Simulation summary

* AlPS₂Se₂ in C2: WC volume 23.7 Å³ per atom
* ZrMoS4 in Pm, +1.5% biaxial strain in the (001) plane: GFN1-xTB (tight binding) (remark: doubtful: it relaxed to a cell whose proportions differ from the given one's by over 8%) volume 19.8 Å³ per atom
* Ag₃AuSn₂ in P3̄m1: r2SCAN volume 20.1 Å³ per atom
* BaAgInSn₂ in Imm2: PET-MAD-S 1.6 (machine-learned potential) volume 28.8 Å³ per atom